DFT results

r²SCAN on r²SCAN+rVV10 geometries run on freestanding (0001)-oriented α-Al2O3 (corundum structure, R-3c) film 7 cation layers thick, indexed on a 4.8 × 4.8 × 13.0 Å cell, 2×2 cell, bare, doped with 2 N for O and 1 O vacancy per 78 Å² cell, dopants in the outermost cation layer (remark: the same calculation in r2SCAN+rVV10 missed its lab check) finished: energy of segregation from the center of the slab (negative if exothermic) = -0.558 eV per N
r²SCAN on r²SCAN+rVV10 geometries run on unsupported (001) nanosheet comprising 6 cationic layers of m-Hf0.5Zr0.5O2 (P21/c), Hf and Zr in alternate planes, 2×1 cell, bare, doped with 2 N for O and 1 O vacancy per 53 Å² cell, dopants in the second cation layer at the face with the lower vacuum level before doping (remark: the same calculation in r2SCAN+rVV10 missed its lab check; the doped film is only metastable with the dopants in the middle) finished: energy of segregation from the center of the slab (negative if exothermic) = -0.033 eV per N
r²SCAN on r²SCAN+rVV10 geometries run on freestanding anatase (I41/amd) TiO2 (101) slab with 6 cation layers, 2×1 cell, bare, doped with 2 N for O and 1 O vacancy per 39 Å² cell, dopants in the outermost cation layer (remark: the same calculation in r2SCAN+rVV10 missed its lab check) finished: energy of segregation from the center of the slab (negative if exothermic) = -0.102 eV per N
r²SCAN on r²SCAN+rVV10 geometries run on unsupported (111) nanosheet comprising 6 cationic layers of m-HfO2 (P21/c), bare, doped with 2 N for O and 1 O vacancy per 49 Å² cell, dopants in the second cation layer (remark: the same calculation in r2SCAN+rVV10 missed its lab check; includes a lasting rearrangement of the host; includes a move of the O vacancy to the surface) finished: energy of segregation from the center of the slab (negative if exothermic) = -0.375 eV per N